Computed values

When a Rh-on-Al substitution (RhAl) in cubic InAl₃As₄ (P-43m) (ordered alloy) is calculated with hybrid DFT (HSE06), the minimum Rh–As interatomic distance in charge state -2 is 2.44 Å and the Rh displacement from the ideal lattice site, charge state -2 is 0.12 Å.